{"formula": "MgZn7Se8", "sg": "#216", "case": "Bi-for-Zn substitution, ordered alloy, Wyckoff position 4b, coordinated by 4 Se at an average distance of 2.47 Å", "xc": "DD-RSH-CAM", "nearest-neighbour Bi–Se distance, charge state +2 [Å]": 2.72, "Bi off-site displacement, q = +2 [Å]": 0.04, "nearest-neighbour Bi–Se distance, charge state +1 [Å]": 2.77, "Bi off-site displacement, q = +1 [Å]": 0.06, "nearest-neighbour Bi–Se distance, charge state 0 [Å]": 2.78, "Bi off-site displacement, q = 0 [Å]": 0.76}